{"formula": "ordered Ta₂Se₀.₅S₀.₅", "sg": "No. 99", "case": "two-dimensional crystal, 1-layer", "xc": "PBE+D3(BJ)", "mean NN distance [angstrom]": 2.660, "height difference Δz between the highest and lowest atoms [angstrom]": 7.099, "unit-cell parameter a [angstrom]": 3.332}